| Formula | Space group | System | Method | Remark | E − E(Cm order, 58% unlike pairs) [meV per atom] |
|---|---|---|---|---|---|
| ordered Cd0.5Zn0.5O | Pmc21 | P1 order with 67% unlike pairs | DFT (LDA) | doubtful: it includes the strain energy of another functional's geometry | -17.37 |
| ordered HfSe0.75S1.25 | Cm | Cm order with 50% unlike pairs | PET-OMAD-S (machine-learned potential) | doubtful: it includes the strain energy of another functional's geometry | -0.626 |
| ordered Mg0.5Zn0.5Te | Pm | - | DFT-PBEsol | doubtful: it includes the strain energy of another functional's geometry | 4.352 |
| Cs3Rb5O4 | R3m | - | DFT-PBEsol | - | -0.257 |